Simulation summary

When the band of the rock of CH3 bonded to Si (the highest in wavenumber of 3 such; 3 modes per cell) at the reacting site after the step O-H* + SiMe3(NMe2) → O-SiMe3* + HNMe2 on dried amorphous SiO2, with strained, exposed Si and 1.4 free OH per nm² (1.5 nm² cell) is calculated with r2SCAN+rVV10 (remark: one small patch, and a learned potential made the glass; the product may have lower forms), the relative weight of the specified vibration in the band is 77 %.
When the band of the rock of CH2 bonded to C and Si (mixed with the rock of CH2 bonded to two C; one mode per cell) at the reacting site after the step Si-H* + Si(nPr)Cl3 → Si-Si(nPr)Cl2* + HCl on H-terminated Si(100)-(2×1) (one H per dimer atom) (1.2 nm² per periodic cell) is calculated with r2SCAN+rVV10 (remark: the product may have lower forms), the relative weight of the specified vibration in the band is 65 %.
When the band of the wag of CH2 bonded to C and N (2 modes per cell) at the reacting site after the step Hf(NEtMe)4 → Hf(NEtMe)3* + NEtMe* on clean β-Si3N4(0001) surface (1.5 nm² per periodic cell) is calculated with r2SCAN+rVV10 (remark: the product may have lower forms), the relative weight of the specified vibration in the band is 58 %.